Calculated properties

* adsorbed HI + adsorbed F → adsorbed HF + adsorbed I over Mo(110): rev-vdW-DF2 I-H distance in the transition state (breaking bond) 1.73 Å, H-F distance in the transition state (forming bond) 1.57 Å, magnitude of the transition state's imaginary frequency (rigid slab) 376 cm-1, net Bader charge on the adsorbate in the transition state -0.66 e, zero-point correction to the forward barrier -0.01 eV
* HI* + O* → OH* + I* step on the Co/Si-terminated (100) facet of CoSi: rev-vdW-DF2 I-H distance in the transition state (breaking bond) 1.75 Å, H-O distance in the transition state (forming bond) 1.75 Å, magnitude of the transition state's imaginary frequency (rigid slab) 288 cm-1, net Bader charge on the adsorbate in the transition state -1.24 e, zero-point correction to the forward barrier -0.03 eV